When CaLi2I4(110) (C2/m, No. 12) (4.3 Å film) is calculated with DFT-PBEsol, the theoretical band gap is 3.70 eV.
We ran PBEsol+D3 on the (001) surface of KCuS (Pnma) (6.2 Å film) and found that its theoretical band gap is 2.28 eV.
When SrGeN2 (P2_1/c, No. 14) is calculated with DFT-HSE06, the theoretical band gap is 3.95 eV.
We ran DFT-HSE06 on Al8PtCuGd2Ge4 (C2/m, No. 12) and found that its theoretical band gap is 0.00 eV.
We ran HISS on AlAg(110) (P4/mmm, No. 123) (10.1 Å film) and found that its theoretical band gap is 0.00 eV.
We ran HSE06+D3 on an isolated sheet of ScPoBr (Pmmn, No. 59) (2 layers) and found that its theoretical band gap is 0.89 eV.
We ran DFT-HSE06 on the (110) surface of Hf5Zn3 (P4/mmm) (9.0 Å film) and found that its theoretical band gap is 0.00 eV.
When NiFe2W(100) (I-4m2, No. 119) (5.4 Å film) is calculated with r2SCAN+rVV10, the theoretical band gap is 0.00 eV.
We ran DFT-HSE06 on Sc2PN (P4/mmm) and found that its theoretical band gap is 0.00 eV.
We ran DFT-HSE06 on Ag3Pd2Mg4 (P-3m1, No. 164) and found that its theoretical band gap is 0.00 eV.
We ran HSEsol on Be2MgP2(10-11) (P-3m1, No. 164) (14.0 Å film) and found that its theoretical band gap is 1.54 eV.
We ran DFT-PBEsol on CuMgBa(100) (P4/nmm, No. 129) (4.3 Å film) and found that its theoretical band gap is 0.00 eV.